Calculated properties

a Si dangling bond (backed by three C) with N in place of the Si near the interface of SiO2 on the polar faces of 4H-SiC (model 3) (0.7 Å into the 4H-SiC from interface 1, the Si face, (0001), of 4H-SiC against SiO2) was studied in r²SCAN (remark: one site in one model; the same calculation in HSE06 missed its lab check), where its defect level (+1/0) above EV of 4H-SiC equals 0.49 eV.